crystal & symmetry & case & method & result \\
\hline
Sc3Te2Se & P-3m1 & under uniaxial strain of -1.5% in the [0001] direction & DFT-HSE06 & minimum optical phonon frequency ω_min at the Γ point (imaginary modes negative) 96.68 cm⁻¹ \\
MoP2 & C2/m & 6 GPa & SevenNet-l3i5 (machine-learned potential) & minimum optical phonon frequency ω_min at the Γ point (imaginary modes negative) 113.0 cm⁻¹ \\
LaLuTa2O8 & C2 & - & DFT-HSE06 & ΔEf -3.34 eV/atom \\
La2TiNbGe2 & P-4m2 & +2% biaxial strain in the (001) plane & r²SCAN+D3(BJ)+SOC & density of states within about 0.2 eV of the Fermi energy 0.933 states/eV per atom; E(ε) − E(0) 7.034 meV/atom; average in-plane normal stress (+ tensile, − compressive) 2.155 GPa \\
In2Pt6N & Fm-3m & - & DFT-HSE06 & density of states within about 0.2 eV of the Fermi energy 0.372 states/eV per atom \\
CoMo2P & Amm2 & - & HISS & density of states within about 0.2 eV of the Fermi energy 0.129 states/eV per atom \\
Ta2S5 & C2/c & - & PET-OMat-S (machine-learned potential) & volume 24.4 A^3/atom \\
Pd3Na2O4 & Immm & under uniaxial strain of +1% in the [001] direction & BLYP & computed energy gap 0.20 eV \\